Task: estimate the DFT-PBEsol result for a neutral Gd-site vacancy in cubic Cu4GdIn (F-43m, cubic) (24-atom cell).
Answer: mean outward shift of the defect site's first shell of neighbours -0.080 Å and largest shift of a host atom 0.330 Å

Q: What does MACE-MPA-0 (machine-learned potential) give for rhombohedral CaCu3Ge3O12Si (R-3, rhombohedral)?
A: The shear modulus (Hill average) is 116.5 GPa, the Young's modulus (Hill average) is 292.7 GPa, the highest zone-centre vibration of the computed cell is 639.5 cm⁻¹, the energy of mixing from CaCu3Ge4O12 and CaCu3Si4O12 in the Im-3 structure is 3.075 meV/atom, the Poisson's ratio (Hill average) is 0.257 and the longitudinal speed of sound in a polycrystal is 7.835 km/s.

Q: What does r2SCAN+D3(BJ) give for a sheet of HfSn2S4Se2 (C2/m) (3 layers)?
A: The cleavage energy is 0.3 J/m2.

Q: What does DFT-r2SCAN give for a neutral H interstitial in monoclinic S5SeZn6 (Cm, monoclinic) (36-atom cell)?
A: The net spin moment of the cell is 1 μB and the largest spin moment on one atom is 0.161 μB.